Task: estimate the DFT-PBEsol result for InSbSnS (space group R3m).
Answer: E_f -0.20 eV/atom